DFT results

Calculations on Cd/1T-SnS2 monolayer with one upper-face S monovacancy (one Cd atom, no substrate) (at its most stable site) with r²SCAN+rVV10 (remark: a lower state that displaces an atom of the sheet isn't counted) yield an out-of-plane position relative to the sheet centre plane of -2.51 Å, a Bader effective charge of Cd, positive for electron loss of 0.87 e, a Hirshfeld moment on Cd of 0.00 μB, a net spin magnetization of 0.0 μB, a closest Cd–S distance of 2.38 Å and a closest Cd–Sn distance of 2.99 Å.
With r²SCAN+rVV10, we obtain for one lead atom on an unsupported hexagonal BN monolayer with a 21.8° tilt boundary of five- and seven-membered rings, with N-N bonds (binding site reached from above the sheet) (remark: this method missed its lab check) an out-of-plane position relative to the sheet centre plane of 2.22 Å.
Calculations on a free-standing 1H-WS2 monolayer with one top-face S monovacancy and a single N atom on the sheet (landing geometry for approach from above) with r²SCAN+rVV10 yield a height h relative to the sheet's mid-plane (positive above) of 0.96 Å, a Bader net charge Q_N of -1.19 e, a N magnetic moment integrated in the PAW sphere of 0.23 μB, a distance from the guest N to the nearest W atom in the sheet of 2.01 Å, a maximum atomic displacement Δr_max within the membrane of 0.07 Å and a total magnetic moment μ_tot (spin contribution) of 1 μB.
With r²SCAN+rVV10, we obtain for Cs/1T-TiS2 monolayer with one upper-face S monovacancy (one Cs atom, no substrate) (transition state for permeation through the layer) an out-of-plane position relative to the sheet centre plane of 0.01 Å, a Bader effective charge of Cs, positive for electron loss of 0.73 e, a closest Cs–Ti distance of 2.96 Å, a closest Cs–S distance of 3.05 Å and a sheet deformation energy of 4.85 eV.
With r²SCAN+rVV10, we obtain for one Ti atom on free-standing monolayer 1H-MoS2 with one S vacancy in the top face, under 2% biaxial tensile strain (adsorption minimum, atom coming from beneath the sheet) (remark: this method missed its lab check) an out-of-plane position relative to the sheet centre plane of -2.57 Å.
With r²SCAN+rVV10, we obtain for one sulfur atom on free-standing monolayer hexagonal BN with a 21.8° tilt boundary made of pentagons and heptagons, with B–B bonds (arriving from underneath, at its landing site on the relaxed, face-asymmetric defect) a height h relative to the sheet's mid-plane (positive above) of -1.94 Å, a Bader net charge Q_S of -1.23 e, a S magnetic moment integrated in the PAW sphere of 0.00 μB, a distance from the guest S to the nearest B atom in the sheet of 1.84 Å, a maximum atomic displacement Δr_max within the membrane of 1.58 Å and a total magnetic moment μ_tot (spin contribution) of 0.00 μB.